Simulation summary

Be5 Cd3 Te8 (R3m) by PET-MAD-S 1.6 (machine-learned potential) → elastic stiffness constant C44 19.74 GPa, Poisson's ratio from the Hill-averaged bulk and shear moduli 0.281, longitudinal wave velocity of the polycrystalline aggregate 3.806 km/s, S-wave velocity of the polycrystalline material 2.099 km/s, Θ_D (elastic) 232.0 K
Ge3 Mg1 Ni4 Y2 (P-4m2) by PET-OMat-S (machine-learned potential) → elastic stiffness constant C44 44.91 GPa, Poisson's ratio from the Hill-averaged bulk and shear moduli 0.357, longitudinal wave velocity of the polycrystalline aggregate 4.837 km/s, S-wave velocity of the polycrystalline material 2.280 km/s, Θ_D (elastic) 300.6 K
MnGa2Al6 (P-62m) by MACE-MPA-0 (machine-learned potential) → elastic stiffness constant C44 25.36 GPa, Poisson's ratio from the Hill-averaged bulk and shear moduli 0.365, longitudinal wave velocity of the polycrystalline aggregate 5.059 km/s, S-wave velocity of the polycrystalline material 2.332 km/s, Θ_D (elastic) 314.5 K
YPdAs2 (P4/nmm) by PET-OMat-S (machine-learned potential) → elastic stiffness constant C44 50.65 GPa, Poisson's ratio from the Hill-averaged bulk and shear moduli 0.295, longitudinal wave velocity of the polycrystalline aggregate 4.396 km/s, S-wave velocity of the polycrystalline material 2.372 km/s, Θ_D (elastic) 291.6 K
YZr2Au3 (P4/mmm) by PET-OMAD-S (machine-learned potential) → elastic stiffness constant C44 33.56 GPa, Poisson's ratio from the Hill-averaged bulk and shear moduli 0.435
Al3 Ga3 P4 Sb2 (P3m1) by PET-OMAD-S (machine-learned potential) → elastic stiffness constant C44 31.20 GPa, Poisson's ratio from the Hill-averaged bulk and shear moduli 0.287, empirical Vickers hardness estimate 4.992 GPa, longitudinal wave velocity of the polycrystalline aggregate 5.278 km/s, S-wave velocity of the polycrystalline material 2.885 km/s, Θ_D (elastic) 337.3 K
Rh4Ru5 (I4/mmm) by PET-OMat-S (machine-learned potential) → elastic stiffness constant C44 221.1 GPa, Poisson's ratio from the Hill-averaged bulk and shear moduli 0.241, longitudinal wave velocity of the polycrystalline aggregate 6.412 km/s, S-wave velocity of the polycrystalline material 3.743 km/s, Θ_D (elastic) 514.2 K
Fe1 Y4 Zn3 (P4/mmm) by PET-OMat-S (machine-learned potential) → elastic stiffness constant C44 8.60 GPa, Poisson's ratio from the Hill-averaged bulk and shear moduli 0.345, longitudinal wave velocity of the polycrystalline aggregate 3.555 km/s, S-wave velocity of the polycrystalline material 1.730 km/s, Θ_D (elastic) 206.3 K
Ca1 Ge1 Mg1 (P-62m) by DFT (LDA) → elastic stiffness constant C44 50.75 GPa, Poisson's ratio from the Hill-averaged bulk and shear moduli 0.170, longitudinal wave velocity of the polycrystalline aggregate 5.789 km/s, S-wave velocity of the polycrystalline material 3.651 km/s, Θ_D (elastic) 428.4 K
Mn1 Mo1 O6 Sc2 (R3) by PET-OMat-S (machine-learned potential) → elastic stiffness constant C44 52.30 GPa, Poisson's ratio from the Hill-averaged bulk and shear moduli 0.345, longitudinal wave velocity of the polycrystalline aggregate 7.073 km/s, S-wave velocity of the polycrystalline material 3.438 km/s, Θ_D (elastic) 501.2 K
Sc1 Zn4 Zr1 (P63mc), fixed ScAgZn4 cell by PET-OMAD-S (machine-learned potential) → elastic stiffness constant C44 52.46 GPa, Poisson's ratio from the Hill-averaged bulk and shear moduli 0.294, longitudinal wave velocity of the polycrystalline aggregate 5.096 km/s, S-wave velocity of the polycrystalline material 2.754 km/s, Θ_D (elastic) 367.6 K
SrNiCuZn (R3m) by MACE-MPA-0 (machine-learned potential) → elastic stiffness constant C44 13.23 GPa, Poisson's ratio from the Hill-averaged bulk and shear moduli 0.272, longitudinal wave velocity of the polycrystalline aggregate 3.833 km/s, S-wave velocity of the polycrystalline material 2.146 km/s, Θ_D (elastic) 258.4 K
Cu1 In5 Yb1 (P4/mmm) by MACE-MPA-0 (machine-learned potential) → elastic stiffness constant C44 18.57 GPa, Poisson's ratio from the Hill-averaged bulk and shear moduli 0.316, longitudinal wave velocity of the polycrystalline aggregate 3.025 km/s, S-wave velocity of the polycrystalline material 1.569 km/s, Θ_D (elastic) 181.4 K
Cd1 Se7 Zn6 (R3m) by PET-OMat-S (machine-learned potential) → elastic stiffness constant C44 21.63 GPa, Poisson's ratio from the Hill-averaged bulk and shear moduli 0.300, longitudinal wave velocity of the polycrystalline aggregate 4.108 km/s, S-wave velocity of the polycrystalline material 2.197 km/s, Θ_D (elastic) 251.6 K
As3 In8 P4 Sb1 (P3m1) by MACE-MPA-0 (machine-learned potential) → elastic stiffness constant C44 20.69 GPa, Poisson's ratio from the Hill-averaged bulk and shear moduli 0.321, empirical Vickers hardness estimate 3.437 GPa, longitudinal wave velocity of the polycrystalline aggregate 4.154 km/s, S-wave velocity of the polycrystalline material 2.134 km/s, Θ_D (elastic) 232.0 K
SnGeTe2 (P4/mmm) by DFT-PBEsol → elastic stiffness constant C44 20.82 GPa, Poisson's ratio from the Hill-averaged bulk and shear moduli 0.216, longitudinal wave velocity of the polycrystalline aggregate 3.925 km/s, S-wave velocity of the polycrystalline material 2.362 km/s, Θ_D (elastic) 254.9 K
Mo1 O6 V2 (P-31m) by MACE-MPA-0 (machine-learned potential) → elastic stiffness constant C44 77.72 GPa, Poisson's ratio from the Hill-averaged bulk and shear moduli 0.361, longitudinal wave velocity of the polycrystalline aggregate 6.988 km/s, S-wave velocity of the polycrystalline material 3.263 km/s, Θ_D (elastic) 492.9 K
LaNiRuAl2 (P4/nmm) by PET-OMat-S (machine-learned potential) → elastic stiffness constant C44 21.14 GPa, Poisson's ratio from the Hill-averaged bulk and shear moduli 0.375, longitudinal wave velocity of the polycrystalline aggregate 4.451 km/s, S-wave velocity of the polycrystalline material 1.989 km/s, Θ_D (elastic) 252.9 K
Hf2 Mn1 Ru3 (R-3m) by PET-OMat-S (machine-learned potential) → elastic stiffness constant C44 50.13 GPa, Poisson's ratio from the Hill-averaged bulk and shear moduli 0.364, longitudinal wave velocity of the polycrystalline aggregate 4.668 km/s, S-wave velocity of the polycrystalline material 2.161 km/s, Θ_D (elastic) 287.6 K
Al2 Ru1 Ti2 (R3m) by SevenNet-0 (machine-learned potential) → elastic stiffness constant C44 13.38 GPa, Poisson's ratio from the Hill-averaged bulk and shear moduli 0.430, longitudinal wave velocity of the polycrystalline aggregate 5.340 km/s, S-wave velocity of the polycrystalline material 1.875 km/s, Θ_D (elastic) 252.2 K
In4Ga2Sb3As3 (P-4m2) by SG4 → elastic stiffness constant C44 30.45 GPa, Poisson's ratio from the Hill-averaged bulk and shear moduli 0.303, empirical Vickers hardness estimate 3.556 GPa, longitudinal wave velocity of the polycrystalline aggregate 3.849 km/s, S-wave velocity of the polycrystalline material 2.046 km/s, Θ_D (elastic) 220.9 K
Co1 Si1 Ti1 (F-43m) by DFT-PBEsol → elastic stiffness constant C44 45.48 GPa, Poisson's ratio from the Hill-averaged bulk and shear moduli 0.363, longitudinal wave velocity of the polycrystalline aggregate 6.765 km/s, S-wave velocity of the polycrystalline material 3.139 km/s, Θ_D (elastic) 436.5 K
Al1 La2 Li3 Sn4 (P-4m2) by PET-OMAD-S (machine-learned potential) → elastic stiffness constant C44 29.88 GPa, Poisson's ratio from the Hill-averaged bulk and shear moduli 0.261, longitudinal wave velocity of the polycrystalline aggregate 3.877 km/s, S-wave velocity of the polycrystalline material 2.204 km/s, Θ_D (elastic) 258.2 K
Cl2 Cs1 I1 Li2 (I-42m) by PET-MAD-S 1.6 (machine-learned potential) → elastic stiffness constant C44 7.74 GPa, Poisson's ratio from the Hill-averaged bulk and shear moduli 0.396, longitudinal wave velocity of the polycrystalline aggregate 2.733 km/s, S-wave velocity of the polycrystalline material 1.136 km/s, Θ_D (elastic) 124.1 K